Calculated properties

Crystal; Space group; Case; Functional; Remark; Substitution energy [eV]
chromium gallium carbide MAX phase; -; yttrium at the chromium position (YCr), 1/16 substitution; MACE-MPA-0 (machine-learned potential); -; 0.57
orthorhombic Hf2TiGeO8; Pmmm, No. 47; zirconium at the titanium position (ZrTi), 1/4 substitution; HSE06; -; -0.97
monoclinic lanthanum diselenide; C2/m, No. 12; antimony at the selenium position (SbSe) (next to 4 La and 1 Se), 1/16 substitution; PBEsol; doubtful: the cells may differ in a second way, such as a distortion that only some of them made, so their differences needn't come from the stated change; 2.09
hexagonal TiIrGe; P63/mmc, No. 194; tantalum at the titanium position (TaTi), 1/12 substitution; r²SCAN+rVV10; -; 0.93
ordered PtS0.5Se0.75Te0.75; -; antimony at the tellurium position (SbTe) (site 1 of 3) in a sheet, 1/6 substitution; HSE06+D3(BJ); doubtful: it includes the strain energy of another functional's geometry; -0.05
TiTaPtAl3; Amm2; Ni substituting for Pt, 1 in 6; PBEsol; -; 1.11
tetragonal CaAg2Zn2; I4/mmm, No. 139; indium at the silver position (InAg), 1/10 substitution; HSE06; doubtful: it includes the strain energy of another functional's geometry; -0.22
chalcopyrite CuBSe2; -; bismuth at the copper position (BiCu), 1/10 substitution; r2SCAN; -; 4.41